{"compound": "RhF3* on Al/Rh-terminated RhAl(110)", "method": "detailed balance with unit sticking on optB88-vdW//rev-vdW-DF2", "remark": "the same calculation in rev-vdW-DF2 missed its lab check on binding energies; some starts fell apart, so it may be short-lived", "log10(kd/s⁻¹) for desorption at 200 °C": -35.1, "log10(kd/s⁻¹) for desorption at 300 °C": -25.8, "log10(kd/s⁻¹) for desorption at 400 °C": -19.3}
{"compound": "the gas-phase dissociation TiMeF → TiMe + F", "method": "ωB97M-V//ωB97X-D3(BJ)", "remark": "not checked against measurements", "BDE(0 K) [eV]": 6.39}
{"compound": "α-cristobalite SiO2(101) with 4.9 single silanols per nm²", "system": "band of the bend of OH bonded to Si (mixed with the motion of the slab's own bonds; Si-O stretch of OH bonded to Si; 2 modes per cell) at the reacting site before the step O-H* + Hf(NEtMe)4 → O-Hf(NEtMe)3* + HNEtMe, 1.6 nm² cell", "method": "r2SCAN+rVV10", "remark": "such values missed their lab check in r2SCAN+rVV10", "ω_harm (intensity-weighted mean) [cm-1]": 982, "harmonic vibrational frequency upon H-to-D isotopic substitution [cm-1]": 770}
{"compound": "hydrogenated amorphous silicon carbide (a-SiC:H, 42 at.% H, Si40C44H60 cell)", "system": "reaction Si-Si + HF → Si-F + H-Si of one molecule with one Si-Si bond, at one 2.4 Å bond picked for a low transition state, with the attacked Si bonded to 3 C and 1 Si, and the leaving Si to 3 C and 1 Si at angles of 96°, 101° and 118° to the bond, with the molecule beside it, before it reacts", "method": "r2SCAN+rVV10", "remark": "the glass is a bond-switching model", "partial charge of the attacked silicon from Bader analysis [e]": 2.09, "AIM charge on the departing silicon atom [e]": 2.03, "net atomic charge of the molecule's F from Bader analysis [e]": -0.78, "transferred-H Bader charge [e]": 0.72}
{"compound": "non-crystalline In–Ga–Zn oxide with [In]:[Ga]:[Zn] = 1:3:2", "system": "O atom (neighbours Ga at 1.85 Å (which has 4 O), Zn at 1.99 Å (4 O), In at 2.10 Å (5 O); 2.66 Å from the defect) at an O vacancy (charge 0; the missing O was bonded to 1 In, 1 Ga and 2 Zn; nearest metals Ga at 1.5 Å, Zn at 1.5 Å, Zn at 2.3 Å, In at 2.7 Å and Ga at 3.4 Å)", "method": "LAK on r2SCAN geometries", "remark": "such values missed their lab check; a learned potential made the glass", "¹⁷O quadrupolar coupling constant C_Q [MHz]": 5.21, "EFG asymmetry parameter η": 0.56}
{"compound": "Ti in place of Hf in the a-HfO2 stack between TiN(001) electrodes, with an added 5.2 O/nm²", "system": "2.6 Å from the terminating plane of the electrode at interface 1, local bonding 1 N + 7 O, density per area 8.6×10¹³ cm⁻²", "method": "DFT-r2SCAN", "remark": "one site in one model", "change in the electrode's Bader electron count caused by the defect": -0.01, "shortest bond distance from the Ti atom, to a neighboring O [Å]": 1.8, "Bader effective charge of the Ti atom (negative = electrons gained) [e]": 2.32}
{"compound": "initially bare Si0.5Ge0.5(100), with buckled dimers (p(2×2)), after adsorbing 16.3 F per nm²", "system": "1.23 nm² cell", "method": "HSE06//r2SCAN+rVV10", "remark": "a rebuilt layer, which a real surface needn't reach; one random arrangement of the alloy; r2SCAN+rVV10 missed its lab check on level shifts", "E_VBM − E_vac for the upper half of the slab [eV]": -6.79, "LUMO level of the upper half of the slab relative to vacuum [eV]": -4.85}
{"compound": "gaseous WI2", "system": "name: tungsten diiodide", "method": "CCSD(T)//ωB97X-D3(BJ)", "remark": "not checked against measurements", "ionization energy without geometry relaxation [eV]": 7.65, "adiabatic ionization energy [eV]": 7.62, "AEA [eV]": 2.37}
{"compound": "gas-phase dissociative ionization e⁻ + Si(tBu)Cl2 → Si(tBu)Cl⁺ + Cl + 2 e⁻", "method": "B2GP-PLYP-D3(BJ)//ωB97X-D3(BJ)", "remark": "not checked against measurements", "thermodynamic threshold energy at 0 K [eV]": 11.38}
{"compound": "amorphous InGaZnO4 surface bearing 6.9 OH groups per nm²", "system": "reaction C3H9OSi* + H* → C3H10OSi at a full inhibitor layer of (dimethylamino)trimethylsilane (bound by SiMe3(NMe2) + H* → SiC3H9* + C2H7N; 3.4 per nm²), A = 1.16 nm² per cell", "method": "ωB97M-V//r2SCAN+rVV10", "remark": "r2SCAN+rVV10 missed its lab check on layers' densities and losses; one patch of a glass that a learned potential made; the saddle may be that of another motion; the slab has a lower form", "activation energy [eV]": 1.59}
{"compound": "wurtzite-structure (B4) CoO(0001) with 5.7 bridging OH per nm², standing in for the native oxide of cobalt", "system": "reaction [C5H7O2]* + Ru(EtCp)2 → EtCp* + [C5H7O2]Ru(EtCp)* (Ru(EtCp)2 = bis(ethylcyclopentadienyl)ruthenium) at a full inhibitor layer of acetylacetone (enol) (bound by Hacac + OH* → C5H7O2* + H2O; 2.8 per nm²), 10 Pa gas pressure, 1.40 nm² cell", "method": "transition-state theory on rev-vdW-DF2//r2SCAN+rVV10", "remark": "not checked against measurements; a structure isn't fully relaxed; from a constrained structure, not a true saddle; this method nearly closes the oxide's gap; with estimated vibrations", "log k (base 10, k in s⁻¹) for the surface reaction from the adsorbed state at 250 °C": -43.0}
{"compound": "ruthenium", "space_group": "P6_3/mmc, no. 194", "system": "brittle cleavage along a (0001) sheet of Ti solutes occupying Ru lattice sites, Ti coverage 3.95 atoms nm⁻² or 1 per 4 primitive 1×1 cells, no net cell charge, cleavage through a 2.13 Å interlayer gap", "method": "r2SCAN+rVV10 on r2SCAN geometries", "remark": "not checked against measurements", "relaxed work of separation W_sep (both surfaces combined) [J/m²]": 6.37}
{"compound": "Si–C bond cleavage in the SiC or SiCO cluster model Si(OH)3-CH2SiH3 by HF2⁻ in aqueous solution", "system": "extra explicit waters: 2, etchant: 1 M, mechanism: associative", "method": "B3LYP-D4/C-PCM", "remark": "this method missed its lab check", "increase in Gibbs energy at 25 °C across the pair of points setting the barrier in ωB97M-V [kJ mol⁻¹]": 165.4}
{"compound": "the reaction Co(iPr-amd)2* → Co(CH3CH(CH3)NC(CH2)NCH(CH3)CH3)(iPr-amd)* + H* on Si-terminated CoSi2(111) precovered with 5.4 Cl per nm²", "system": "1.49 nm² cell, iPr-amd: N,N'-diisopropylacetamidinate", "method": "rev-vdW-DF2", "remark": "this method missed its lab check on clean surfaces' barriers; includes a transfer of charge that depends on the cell, and is probably overstated", "activation barrier relative to the adsorbed reactant [eV]": 1.42}
{"compound": "copper", "space_group": "Fm-3m, no. 225", "system": "Ag impurity on the (100) surface, surface: vicinal (9 -1 1), unreconstructed, step direction: [011], terrace width: 11.4 Å, line density: 1 Ag per 7.6 Å of step, site: step edge, substituting Cu", "method": "DFT-PBEsol", "remark": "converged only to about 0.04 eV", "WF shift vs. the pristine surface [eV]": -0.03}
{"compound": "o-Hf0.5Zr0.5O2(100)/a-SiO2 heterostructure", "system": "O atom (bonded to 2 Hf at 2.09 to 2.10 Å and 1 Zr at 2.21 Å; 0.3 Å from the defect's centre; 5.5 Å into the orthorhombic Hf0.5Zr0.5O2 from the interface) at an O vacancy (charge +2; 5.7 Å into the orthorhombic Hf0.5Zr0.5O2 from the interface) in a stack", "method": "HSE06 ΔSCF", "remark": "atoms' shifts narrowly missed their lab check; one small model of the interface; the alloy is an ordered stand-in; atoms move off their sites; the defect has rebonded away from its first site", "O 1s chemical shift relative to the same atom in the absence of the defect [eV]": 1.16}
{"compound": "glassy Ga2O3", "system": "O atom (of a hydroxyl; neighbours Ga at 1.96 Å (which has 4 O), Ga at 2.15 Å (6 O), Ga at 2.25 Å (5 O); H at 0.979 Å; 0.98 Å from the defect) at interstitial H (charge +1; as a hydroxyl; nearest metals Ga at 2.5 Å, Ga at 2.7 Å, Ga at 2.8 Å, Ga at 2.8 Å and Ga at 2.8 Å), 1 eV broadening applied, energy calibrant: measured ZnO peak", "method": "r2SCAN with a full core hole", "remark": "not checked against measurements; a learned potential made the glass", "X-ray absorption cross-section σ at O K-edge peak 1 of 3 [Mb]": 1.75, "O K-edge absorption cross section at the 2nd of 3 peaks [Mb]": 0.92, "O K-edge absorption cross section at the 3rd of 3 peaks [Mb]": 0.41}
{"compound": "gaseous CuCl(SMe2)", "system": "name: chloro(dimethyl sulfide)copper", "method": "ωB97M-V//ωB97X-D3(BJ)", "remark": "not checked against measurements; the double hybrid and the other functionals disagree", "adiabatic ionization energy [eV]": 8.81, "adiabatic electron affinity including structural rearrangement of the anion [eV]": 1.07}
{"compound": "reaction Ir(MeCp)* + H* → Ir* + MeCpH* on Ir(211)", "system": "MeCpH: 1-methylcyclopentadiene", "method": "rev-vdW-DF2", "remark": "the saddle is only one stage's, and another may be higher; the barrier may be too low, as DFT didn't follow the whole path; DFT didn't follow the whole path", "d(Ir–C) at the transition state for the bond being cleaved [Å]": 3.42, "C–H distance in the transition state, forming bond [Å]": 1.10, "rigid-slab imaginary frequency at the first-order saddle point, given as a positive number [cm-1]": 43, "q_Bader(ads) at the TS [e]": -0.13, "ZPE difference between transition state and initial state [eV]": 0.10}
{"compound": "neutral loss of OH on electron ionization of gaseous GeCl(OH)2 (products: GeCl(OH)⁺ + OH + 2 e⁻)", "method": "B2GP-PLYP-D3(BJ)//ωB97X-D3(BJ)", "remark": "not checked against measurements", "thermodynamic threshold energy at 0 K [eV]": 12.04}
{"compound": "reaction CuCl* → Cu* + Cl* on Al-terminated θ-CuAl2(001) precovered with 2.7 Al per nm²", "system": "in-plane cell area 1.46 nm²", "method": "harmonic transition-state theory on optB88-vdW//rev-vdW-DF2", "remark": "the same calculation in rev-vdW-DF2 missed its lab check on clean surfaces' barriers; the saddle has no imaginary mode on a rigid slab", "log10(k_rev/s⁻¹) at 300 °C, per site at unit coverages": 8.9, "log10 of the fraction of gas-phase collisions with the surface that lead to reaction at 300 °C": 0.0}
{"compound": "Ca and Zr co-doped wurtzite GaN (8.33% and 8.33% of cation sites, respectively)", "system": "(0001) film, -2% biaxial strain, one Ga40Ca4Zr4N48 SQS", "method": "r2SCAN+rVV10", "remark": "not checked against measurements", "cell length a [Å]": 3.201, "c-axis length [Å]": 5.304}
{"compound": "monoclinic zirconia", "space_group": "P2_1/c, no. 14", "system": "pair made of Ge at the Zr position and a vacant O site (GeZr–VO), charge +2, on the O site with 3 Zr at 2.05 to 2.16 Å, atom: Zr with 6 O at 2.03 to 2.24 Å, 2.2 Å from the defect", "method": "DFT-r2SCAN", "net Bader charge on Zr in the ground state [e]": 2.63, "defect-induced change in the Bader charge on zirconium [e]": -0.04}
{"compound": "an O vacancy with added H and F near the interface of amorphous Al2O3 on amorphous InGaZn4O7", "system": "0.2 Å into the amorphous Al2O3 from interface 1", "method": "TASK", "remark": "one site in one model; a metastable level in HSE06; the same calculation in HSE06 missed its lab check", "+1/0 trap level above the valence band edge of amorphous InGaZn4O7 [eV]": 0.08}
{"compound": "neutral Fe atom interacting with a neutral Cd atom in vacuum", "system": "b = 0 trajectory on the lowest electronic state found, as a function of relative translational energy", "method": "scalar-relativistic CCSD(T)", "remark": "not checked against measurements", "turning-point distance for a collision energy of 1 eV [Å]": 2.285, "turning-point distance for a collision energy of 3 eV [Å]": 1.963, "turning-point distance for a collision energy of 10 eV [Å]": 1.664, "turning-point distance for a collision energy of 100 eV [Å]": 1.087, "turning-point distance for a collision energy of 300 eV [Å]": 0.833, "turning-point distance for a collision energy of 1000 eV [Å]": 0.609}
{"compound": "reaction [Zn(C3H3O4)(H2O)5]⁺ ⇌ [Zn(C3H2O4)(H2O)4] + H2O + H⁺ in aqueous solution", "system": "ligand, in any protonation state: malonate", "method": "ωB97M-V/SMD//B3LYP-D4 with 12 explicit outer waters", "remark": "this method missed its lab check; the method's mean absolute error on like measurements is 1.6 log units", "−log₁₀ Ka (T = 25 °C)": 0.2, "standard-state reaction Gibbs free energy (25 °C) [kJ mol⁻¹]": 1.0}
{"compound": "the aqueous equilibrium [TiF3(OH)(H2O)2] + HF ⇌ [TiF4(H2O)2] + H2O", "method": "r2SCAN-D4/SMD//B3LYP-D4 with no outer waters", "remark": "not checked against measurements, and ωB97M-V/SMD's mean absolute error on binding constants is 8.1 log units", "log10 equilibrium constant (25 °C)": 7.7}
{"compound": "beta-silicon nitride", "system": "Rh at an interstitial site (Rh_i), ground-state structure at each charge state q", "method": "DFT-r2SCAN", "remark": "the supercell may bias an open shell's anisotropy; not checked against measurements", "P_min (q = 0), lowest principal value of the elastic dipole tensor Pij (P > 0 for expansion) [eV]": 1.4, "second-largest principal component of the elastic dipole tensor for charge state 0 (positive if the defect expands the lattice) [eV]": 6.9, "maximum eigenvalue of the elastic dipole tensor Pij for q = 0 (positive = expansive) [eV]": 7.7}
{"compound": "gaseous Se(NMe2)⁺", "system": "singlet, cation of: (dimethylamido)selenium", "method": "ωB97M-V//ωB97X-D3(BJ)", "triplet energy relative to the singlet (without ZPE) [eV]": 0.46}
{"compound": "rutile TiO2 with 2 Gd_Ti and 1 V_O per 12-f.u. cell", "system": "most stable configuration found, cell and ions fully relaxed, P1 symmetry, ideal rutile axes (a ≤ b)", "method": "DFT (LDA)", "remark": "the same calculation in r2SCAN+rVV10 missed its lab check; the rutile cell is partly reconstructed; the rutile cell can't hold a distortion that may lower it; the cell is polar, so this may be a frozen ferroelectric's response; undoped rutile TiO2 comes out much too soft", "polar soft-mode frequency ωSM along a [cm-1]": 266, "frequency of the soft mode polarized along b [cm-1]": 262, "ω_soft (E ∥ c) [cm-1]": 57, "soft-mode fraction of the ionic dielectric constant along a": 0.13, "proportion of the ionic dielectric response along b arising from the soft phonon": 0.11, "fraction of the c-axis ionic permittivity due to the soft mode": 0.57}
{"compound": "oxidative addition NiCl2(g) + Si2H6(g) → Ni(SiH3)2Cl2(g)", "method": "transition-state theory with Eckart tunneling on PBE0-D3(BJ)//ωB97X-D3(BJ)", "remark": "the same calculation in ωB97M-V missed its lab check on rates; spin-contaminated; part of the path wasn't followed, so the barrier may be higher; needs a change of spin, so may be far slower; may be far slower at low pressure; a path in another spin may be far faster", "log₁₀ k∞ at 100 °C (singlet PES, k∞ in cm³ molec⁻¹ s⁻¹)": -16.4, "log₁₀ k∞ at 200 °C (singlet PES, k∞ in cm³ molec⁻¹ s⁻¹)": -15.9, "log₁₀ k∞ at 300 °C (singlet PES, k∞ in cm³ molec⁻¹ s⁻¹)": -15.5, "log₁₀ k∞ at 400 °C (singlet PES, k∞ in cm³ molec⁻¹ s⁻¹)": -15.3}
{"compound": "Si(100)-(2×1) with the dangling bond of every dimer atom saturated by one H", "system": "C atom (in C2H6N; bonded to 3 H and N; one of 2 alike) of reacted Sn(NMe2)4 (split into C6H18N3Sn (on Si) and C2H6N (on Si)), at a coverage of 0.85/nm²", "method": "r2SCAN on r2SCAN+rVV10 geometries", "remark": "other products may be lower", "net Bader charge of the carbon atom in the ground state [e]": 0.35, "Bader charge on C in the core-hole state, including the charge of the hole [e]": -0.80, "change in adsorbate Bader electron population from the ground state to the core-hole state (overestimates electron transfer)": 0.17}